Computed values

According to HSE06, the (100) facet of monoclinic AlPt5 [C2/m] (thickness t = 22.9 Å) has a calculated band gap Eg of 0.00 eV.

At the r2SCAN level, the (11-20) facet of rhombohedral AsCdGaS [R3m] (thickness t = 8.1 Å) shows a specific surface energy of 0.54 J/m2.

According to HSE06, the (11-20) surface of Ru2CoNi [R-3m] (6.5 Å film) has a calculated band gap Eg of 0.00 eV.

At the PBEsol level, zinc substituting for indium in tetragonal InPtRh2 [I4/mmm] (substituted fraction x = 1/8) shows an electronic density of states near the Fermi level (within about 0.4 eV) of 1.075 states/eV per atom.